First-principles data

Crystal	Case	Method	Remark	Energy of the transition state less that on the clean surface, both relative to the gas [eV]
reaction Ru(hfac)2(CO)2* → Ru(hfac)(CO)2* + hfac* on Ru(0001) precovered with 15.7 Zn per nm²	1.59 nm² cell, hfac: hexafluoroacetylacetonate	r2SCAN+rVV10//rev-vdW-DF2	the same calculation in rev-vdW-DF2 missed its lab check on clean surfaces' barriers; the clean surface was searched harder than the layer; DFT didn't follow the whole path; it binds differently on the clean surface; the clean surface's value is doubtful	3.48